Calculated properties

crystal; symmetry; system; theory; volume [Å³ per atom]
Li2GaMnSe4; P2/m, #10; ferromagnetic; DFT-PBEsol; 18
RbLiCuAs; P21/m, #11; +1% biaxial strain parallel to (001); hybrid DFT (HSE06); 26
VWCN; P3m1, #156; uniaxial strain ∥ [1-100]: -0.8%; MACE-MPA-0 (machine-learned potential); 10
Ti8Fe3Ag; P4/mmm, #123; -; DFT-PBEsol; 14
Rh4Au2Ni5; P-1; -; MACE-MPA-0 (machine-learned potential); 14
Sc6Si2BC; C2/m, #12; -; DFT (r2SCAN); 18
FePd2Ni; P2/m, #10; -; PET-OMat-S (machine-learned potential); 13
ordered AgCd0.5Hg1.5GaS4; P1, #1; under 8 GPa pressure; DFT-PBEsol; 20
SnSi6C3Ge4; Cm, #8; uniaxial strain ∥ [100]: +0.75%; PET-OMat-S (machine-learned potential); 17
Na2H4AlO4Cl; P4/nmm; -; MACE-MPA-0+D3(BJ) (machine-learned potential); 12
ZrMoSi; Pnma; -; DFT (r2SCAN); 17
ordered Mg0.25Cd0.25Hg0.5Se; P3m1, #156; ordered P3m1 structure with 10% unlike-atom pairs; DFT-PBEsol; 28